Simulation summary

Calculations on tungsten replacing bismuth (W_Bi) in orthorhombic bismuth oxysulfide (No. 58) with a hydrogen-like model (on r²SCAN's band mass) (remark: a hydrogen-like estimate) yield a defect's donor level by HSE06, below the conduction-band bottom of 0.00 eV.
With a hydrogen-like model (on r²SCAN+rVV10's band mass), we obtain for a hydrogen interstitial (H_i) in tetragonal MgHg2CdTe4 (No. 121) (remark: a hydrogen-like estimate) a defect's donor level by HSE06, below the conduction-band bottom of 0.01 eV and a defect's deepest level by HSE06, from the nearer band edge of 0.01 eV.
With the study of a defect in HSE06 (with r²SCAN's lattice and size correction), we obtain for antimony replacing germanium (Sb_Ge) in hexagonal Bi2Ge3O9 (No. 176) a defect's donor level by HSE06, below the conduction-band bottom of 2.03 eV, a defect's acceptor level by HSE06, above the valence-band top of 2.60 eV and a defect's deepest level by HSE06, from the nearer band edge of 2.03 eV.
Calculations on selenium replacing tin (Se_Sn) in orthorhombic Sn3GeO8 (No. 71) with the study of a defect in HSE06 (with r²SCAN's lattice and size correction) yield a defect's donor level by HSE06, below the conduction-band bottom of 1.21 eV and a defect's deepest level by HSE06, from the nearer band edge of 1.21 eV.
Calculations on tellurium replacing titanium (Te_Ti) in triclinic Ca4ZrTi3Ge4O20 (No. 2) with the study of a defect in HSE06 (with r²SCAN's lattice and size correction) yield a defect's donor level by HSE06, below the conduction-band bottom of 1.55 eV and a defect's deepest level by HSE06, from the nearer band edge of 1.55 eV.
With the study of a defect in HSE06 (with r²SCAN's lattice and size correction), we obtain for bismuth replacing silicon (Bi_Si) in tetragonal BeZnSi2As4 (No. 82) a defect's donor level by HSE06, below the conduction-band bottom of 0.88 eV, a defect's acceptor level by HSE06, above the valence-band top of 1.36 eV and a defect's deepest level by HSE06, from the nearer band edge of 0.88 eV.
Calculations on antimony replacing gallium (Sb_Ga) in luzonite Ga3AlAs4 (No. 215) with the study of a defect in HSE06 (with r²SCAN's lattice and size correction) yield a defect's donor level by HSE06, below the conduction-band bottom of 0.38 eV and a defect's deepest level by HSE06, from the nearer band edge of 0.76 eV.
Calculations on thallium replacing magnesium (Tl_Mg) in trigonal MgZn4O5 (No. 156) with the study of a defect in HSE06 (with r²SCAN's lattice and size correction) yield a defect's donor level by HSE06, below the conduction-band bottom of 0.20 eV, a defect's acceptor level by HSE06, above the valence-band top of 2.68 eV and a defect's deepest level by HSE06, from the nearer band edge of 0.20 eV.
With the study of a defect in HSE06 (in r²SCAN's lattice), we obtain for ruthenium replacing zinc (Ru_Zn) in orthorhombic ZnInAlO4 (No. 63) a defect's donor level by HSE06, below the conduction-band bottom of 1.28 eV and a defect's deepest level by HSE06, from the nearer band edge of 1.65 eV.
Calculations on germanium replacing bismuth (Ge_Bi) in monoclinic BiInTe3 (No. 11) with the study of a defect in HSE06 (in r²SCAN+rVV10's lattice) yield a defect's donor level by HSE06, below the conduction-band bottom of 0.31 eV, a defect's acceptor level by HSE06, above the valence-band top of 0.39 eV and a defect's deepest level by HSE06, from the nearer band edge of 0.31 eV.
Calculations on vanadium replacing magnesium in zinc blende magnesium selenide (No. 216) with the study of a defect in HSE06 (with r²SCAN+rVV10's lattice and size correction) yield a defect's donor level by HSE06, below the conduction-band bottom of 1.80 eV and a defect's deepest level by HSE06, from the nearer band edge of 1.80 eV.
With the study of a defect in HSE06 (with r²SCAN's lattice and size correction), we obtain for Sb on Ga's site in wurtzite GaN (P63mc) a defect's donor level by HSE06, below the conduction-band bottom of 0.39 eV and a defect's deepest level by HSE06, from the nearer band edge of 0.51 eV.
With a hydrogen-like model (on r²SCAN's band mass), we obtain for hafnium replacing bismuth (Hf_Bi) in tetragonal bismuth oxyselenide (No. 139) (remark: a hydrogen-like estimate) a defect's donor level by HSE06, below the conduction-band bottom of 0.00 eV and a defect's deepest level by HSE06, from the nearer band edge of 0.00 eV.
With the study of a defect in HSE06 (with r²SCAN's lattice and size correction), we obtain for manganese replacing calcium (Mn_Ca) in tetragonal Ca2Ge7O16 (No. 117) a defect's donor level by HSE06, below the conduction-band bottom of 3.93 eV and a defect's deepest level by HSE06, from the nearer band edge of 1.18 eV.
With the study of a defect in HSE06 (with r²SCAN's lattice and size correction), we obtain for a chlorine interstitial (Cl_i) in triclinic ZrTi2O6 (No. 1) a defect's donor level by HSE06, below the conduction-band bottom of 2.06 eV, a defect's acceptor level by HSE06, above the valence-band top of 2.31 eV and a defect's deepest level by HSE06, from the nearer band edge of 2.06 eV.
With a hydrogen-like model (on r²SCAN+rVV10's band mass), we obtain for yttrium replacing cadmium (Y_Cd) in orthorhombic CdZn4Te4Se (No. 44) (remark: a hydrogen-like estimate) a defect's donor level by HSE06, below the conduction-band bottom of 0.02 eV and a defect's deepest level by HSE06, from the nearer band edge of 0.02 eV.
Calculations on Sb on Mg's site in Mg2GeO4 (Pnma) with a hydrogen-like model (on r²SCAN's band mass) (remark: a hydrogen-like estimate) yield a defect's donor level by HSE06, below the conduction-band bottom of 0.10 eV.
Calculations on Rh on Sr's site in Sr7W4O19 (C2/m) with the study of a defect in HSE06 (with r²SCAN's lattice and size correction) yield a defect's donor level by HSE06, below the conduction-band bottom of 1.85 eV, a defect's acceptor level by HSE06, above the valence-band top of 2.72 eV and a defect's deepest level by HSE06, from the nearer band edge of 1.85 eV.
With the study of a defect in HSE06 (with r²SCAN+rVV10's lattice and size correction), we obtain for tin replacing bismuth (Sn_Bi) in monoclinic Bi4Sb2S9 (No. 15) a defect's donor level by HSE06, below the conduction-band bottom of 1.10 eV, a defect's acceptor level by HSE06, above the valence-band top of 0.89 eV and a defect's deepest level by HSE06, from the nearer band edge of 0.89 eV.
Calculations on molybdenum replacing zirconium (Mo_Zr) in baddeleyite (zirconia) with the study of a defect in HSE06 (with r²SCAN's lattice and size correction) yield a defect's donor level by HSE06, below the conduction-band bottom of 2.59 eV, a defect's acceptor level by HSE06, above the valence-band top of 4.63 eV and a defect's deepest level by HSE06, from the nearer band edge of 2.59 eV.
With the study of a defect in HSE06 (with r²SCAN's lattice and size correction), we obtain for a carbon interstitial (C_i) in tetragonal Ga2SiSe (No. 122) a defect's donor level by HSE06, below the conduction-band bottom of 0.83 eV, a defect's acceptor level by HSE06, above the valence-band top of 1.08 eV and a defect's deepest level by HSE06, from the nearer band edge of 0.83 eV.
With a hydrogen-like model (on r²SCAN+rVV10's band mass), we obtain for Sb on Mg's site in Mg2Al2Se3S2 (P-3m1) (remark: a hydrogen-like estimate) a defect's donor level by HSE06, below the conduction-band bottom of 0.04 eV and a defect's deepest level by HSE06, from the nearer band edge of 0.04 eV.
Calculations on cadmium replacing indium (Cd_In) in orthorhombic indium monosulfide (No. 58) with the study of a defect in HSE06 (with r²SCAN's lattice and size correction) yield a defect's donor level by HSE06, below the conduction-band bottom of 1.75 eV, a defect's acceptor level by HSE06, above the valence-band top of 0.50 eV and a defect's deepest level by HSE06, from the nearer band edge of 0.50 eV.
Calculations on germanium replacing phosphorus (Ge_P) in monoclinic tetraphosphorus hexasulfide (No. 14) with the study of a defect in HSE06 (with r²SCAN+rVV10's lattice and size correction) yield a defect's donor level by HSE06, below the conduction-band bottom of 1.71 eV, a defect's acceptor level by HSE06, above the valence-band top of 1.36 eV and a defect's deepest level by HSE06, from the nearer band edge of 1.36 eV.